First-principles data

* SrCu4Ag [F-43m]: optB88-vdW density of states within about 0.2 eV of the Fermi energy 0.577 states/eV per atom
* Li3Tl [Fm-3m], -0.5% biaxial strain in the (111) plane: DFT (PBEsol) density of states within about 0.2 eV of the Fermi energy 0.381 states/eV per atom, mean Fermi velocity ⟨vF⟩ 8.632 10⁵ m/s, ΔE vs. the undeformed cell 0.159 meV atom⁻¹, direction-averaged in-plane stress σip (positive for tension) -0.327 GPa
* SbAl₃BAs₅ [R3m]: DFT (PBEsol) density of states within about 0.2 eV of the Fermi energy 0.320 states/eV per atom
* ZrTaV₄ [F-43m]: r2SCAN meta-GGA density of states within about 0.2 eV of the Fermi energy 1.832 states/eV per atom, ħω_p (directional average) 3.547 eV, orientation-averaged ρλ product 7.876 10⁻¹⁶ Ω m²
* CdZnPb₂Sb₄ [I-4]: MS0 density of states within about 0.2 eV of the Fermi energy 0.127 states/eV per atom
* MgPtSi [F-43m]: GW (G0W0@PBE) density of states within about 0.2 eV of the Fermi energy 0.441 states/eV per atom, mean Fermi velocity ⟨vF⟩ 8.888 10⁵ m/s
* AuLi4 [I4/mmm]: r2SCAN meta-GGA density of states within about 0.2 eV of the Fermi energy 0.342 states/eV per atom
* Ga₃AlP₂Bi₂ [R3m]: DFT (PBEsol) density of states within about 0.2 eV of the Fermi energy 0.094 states/eV per atom, arithmetic mean of the Voigt and Reuss shear moduli 26.20 GPa, Young's modulus (Voigt–Reuss–Hill average) 67.90 GPa, elastic constant C11 91.41 GPa, elastic constant C12 39.70 GPa, elastic constant C13 32.21 GPa